Computed values

According to r2SCAN meta-GGA, a (10-11)-oriented La5Si3O13 surface [P63/m, no. 176] (top layer a half-occupied layer of O, then La, O, a half-occupied layer of O and LaSiO) has a calculated Eg,surf of 0.00 eV.

According to r2SCAN+U, a (010)-oriented BaCoP2O7 surface [P-1, no. 2] (top layer O, then O and O) has a calculated Eg,surf of 3.85 eV.

According to r2SCAN meta-GGA, the (201) facet of zincospiroffite (Zn2Te3O8) (top layer Te, then O, O, 2 O and Zn) has a calculated Eg,surf of 3.76 eV.

At the r2SCAN+rVV10 level, a (10-11)-oriented Sr3Se2S surface [P-3m1, no. 164] (top layer a half-occupied layer of Sr, then Se, Sr and S) shows a calculated Eg,surf of 2.41 eV.

According to r2SCAN meta-GGA, a (100)-oriented ordered Hf0.5Zr0.5O2 surface [Cmmm, no. 65] (top layer O, then HfZrO2) has a calculated Eg,surf of 3.79 eV.

According to r2SCAN meta-GGA, a (112)-oriented infinite-layer CaCuO2 surface (top layer a half-occupied layer of O, then CaCu) has a calculated Eg,surf of 0.20 eV.

According to r2SCAN+U, a (10-11)-oriented Sr3ScCrO6 surface [R-3c, no. 167] (top layer a half-occupied layer of Cr, then O) has a calculated Eg,surf of 1.33 eV.

At the r2SCAN+rVV10 level, a (001)-oriented ordered Cd0.25Zn0.75Se surface [P-4m2, no. 115] (top layer a half-occupied layer of Zn, then Se, Zn, Se and Cd) shows a calculated Eg,surf of 1.54 eV.

According to r2SCAN meta-GGA, the (010) surface of TmWO4Cl [P-1] (ending in Cl over O) (remark: 4f levels left out) has a calculated Eg,surf of 3.70 eV.

At the r2SCAN+U level, a (100)-oriented VP2O7 surface [Fdd2, no. 43] (top layer O, then P) shows a calculated Eg,surf of 1.98 eV.

At the r2SCAN meta-GGA level, a (13-3)-oriented Na2SnO3 surface [C2/c, no. 15] (top layer O, then Na2SnO) shows a calculated Eg,surf of 2.85 eV.

According to r2SCAN meta-GGA, the (100) surface of titanite-type CaGe2O5 [C2/c] (ending in O over O and CaGe2O) has a calculated Eg,surf of 3.01 eV.

According to r2SCAN+U, a (100)-oriented TaMo2O6 surface [P42nm, no. 102] (top layer 3 O, then TaMo2) has a calculated Eg,surf of 0.94 eV.

According to r2SCAN meta-GGA, a (100)-oriented BaPt2S3 surface [P41212, no. 92] (top layer Pt, then S) has a calculated Eg,surf of 0.00 eV.

At the r2SCAN meta-GGA level, a (11-20)-oriented LuCuO2 surface [R-3m, no. 166] (top layer LuCuO2, then LuCuO2) shows a calculated Eg,surf of 2.23 eV.

At the r2SCAN+rVV10 level, the (10-12) surface of SrCd2As2 [P-3m1] (ending in half a plane of Sr over Cd) shows a calculated Eg,surf of 0.69 eV.

At the r2SCAN meta-GGA level, the (101) surface of LaAgOS [P4/nmm] (ending in S over AgO) shows a calculated Eg,surf of 1.26 eV.

At the r2SCAN meta-GGA level, a (001)-oriented NaAlF4 surface [Cmcm, no. 63] (top layer a half-occupied layer of F, then NaAlF) shows a calculated Eg,surf of 6.70 eV.

At the r2SCAN meta-GGA level, a (100)-oriented LiGe2N3 surface [Cmc21, no. 36] (top layer N, then Ge) shows a calculated Eg,surf of 2.93 eV.

At the r2SCAN meta-GGA level, the (001) surface of Cu2GaAlSe4 [I-42m] (ending in half a plane of Cu over 2 Se) shows a calculated Eg,surf of 0.62 eV.

At the r2SCAN+rVV10 level, a (1-10)-oriented Sr2Sn(Se4)(OH)6·6H2O surface [P-1, no. 2] (top layer H (out of OH3), then O, H, Sr, OH2 (out of OH3) and 2 O) shows a calculated Eg,surf of 0.81 eV.

At the r2SCAN+rVV10 level, the (12-1) surface of K3CeP2S8 [P21/c] (ending in K4S2 over K2Ce2S10) shows a calculated Eg,surf of 0.93 eV.

At the r2SCAN meta-GGA level, a (110)-oriented InS surface [I4/mmm, no. 139] (top layer InS, then InS) shows a calculated Eg,surf of 0.30 eV.

At the r2SCAN+rVV10 level, a (210)-oriented Cd4BeTe5 surface [I-4, no. 82] (top layer Te, then Cd4BeTe3) shows a calculated Eg,surf of 1.59 eV.